Simulation summary

alpha-magnesium pyrovanadate, -3% uniaxial strain along [010], other dimensions held by r²SCAN -> computed smallest direct gap 3.597 eV
VIr3Ga2 in No. 123, at 5 GPa by HSE -> elastic constant C44 137.0 GPa, Poisson's ratio (Hill average) 0.325, longitudinal speed of sound in a polycrystal 5.341 km/s, transverse speed of sound in a polycrystal 2.722 km/s, elastic Debye temperature 382.0 K